Calculated properties

Formula, Case, Method, Remark, Log10 of the rate constant of the forward reaction in s⁻¹ (250 °C)
clean Cu(111), "reaction C8H18O3P* → C8H17* + HO3P* at a full inhibitor layer of octylphosphonic acid (bound by OctPO3H2 → PC8H18O3* + ½ H2; 5.4 per nm²), 1.48 nm² periodic slab model", transition-state theory on optB88-vdW//r2SCAN+rVV10, r2SCAN+rVV10 missed its lab check on layers' densities and losses; a higher saddle may lie on the way; a surface atom is also pulled from its site; an unconfirmed saddle; other bonds change too; with estimated vibrations, -10.4